Simulation summary

| formula | case | method | remark | reaction threshold energy from thermochemistry at 0 K [eV] |
|---|---|---|---|---|
| gas-phase ion-pair dissociation e⁻ + InOF → InF⁺ + O⁻ + e⁻ | - | CCSD(T)//ωB97X-D3(BJ) | not checked against measurements | 10.71 |
| gas-phase dissociative electron attachment e⁻ + 1-C4H8 → C2H5⁻ + C2H3 | parent molecule: 1-butene | B2GP-PLYP-D3(BJ)//ωB97X-D3(BJ) | not checked against measurements | 4.51 |
| the gas-phase dissociative electron attachment e⁻ + Os(OH)4 → Os(OH)3 + OH⁻ | - | PBE0-D3(BJ)//ωB97X-D3(BJ) | not checked against measurements; a ground state's spin is unsure | 1.50 |
| gas-phase dissociative electron attachment e⁻ + Si(NMe2)(OMe) → Si(NMe2)⁻ + OCH3 | - | r2SCAN-D4//ωB97X-D3(BJ) | not checked against measurements; a ground state's spin is unsure | 4.00 |
| F atom elimination from IrF2Cl2 upon gas-phase electron capture to leave the IrFCl2⁻ anion | - | CCSD(T)//ωB97X-D3(BJ) | not checked against measurements | -0.05 |
| gas-phase dissociative electron attachment e⁻ + InHMeCl → InHCl + CH3⁻ | - | ωB97M-V//ωB97X-D3(BJ) | not checked against measurements | 2.68 |
| the gas-phase dissociative electron attachment e⁻ + RuMeCl → RuCl⁻ + CH3 | - | CCSD(T)//ωB97X-D3(BJ) | not checked against measurements; a ground state's spin is unsure | 0.77 |
| electron-induced loss of a singly charged hydrogen cation from gas-phase GeH3 leaving neutral GeH2 and 2 free electrons | - | r2SCAN-D4//ωB97X-D3(BJ) | not checked against measurements | 16.21 |
| gas-phase dissociative ionization e⁻ + Co(OMe)2 → Co(OMe) + OCH3⁺ (rearranged) + 2 e⁻ | - | CCSD(T)//ωB97X-D3(BJ) | not checked against measurements; a ground state's spin is unsure | 11.29 |
| gas-phase ion-pair formation e⁻ + SnH3(SMe) → SnH2(SMe)⁺ + H⁻ + e⁻ | - | CCSD(T)//ωB97X-D3(BJ) | not checked against measurements | 9.40 |
| gas-phase dissociative electron attachment e⁻ + HMe-amd → CH3NC(CH3)NH + CH3⁻ | parent molecule: N,N'-dimethylacetamidine | ωB97M-V//ωB97X-D3(BJ) | not checked against measurements | 3.31 |
| gas-phase negative ion formation via e⁻ + BH2(NH3) → BH(NH3) + H⁻ | - | r2SCAN-D4//ωB97X-D3(BJ) | not checked against measurements; a ground state's spin is unsure | 3.51 |
| gas-phase electron-impact dissociative ionization Ni(N2) + e⁻ → Ni⁺ + N2 + 2e⁻ | - | r2SCAN-D4//ωB97X-D3(BJ) | not checked against measurements | 9.17 |
| the gas-phase dissociative electron attachment e⁻ + MoClI → MoCl + I⁻ | - | PBE0-D3(BJ)//ωB97X-D3(BJ) | not checked against measurements | -0.31 |
| electron-impact cracking of HfI2 gas to HfI⁺ + I + 2e⁻ | - | r2SCAN-D4//ωB97X-D3(BJ) | not checked against measurements; includes a large, rough spin-orbit shift | 10.60 |
| the gas-phase dissociative electron attachment e⁻ + RuCpMe(CO)2 → RuCp(CO)2⁻ + CH3 | - | r2SCAN-D4//ωB97X-D3(BJ) | not checked against measurements | 0.31 |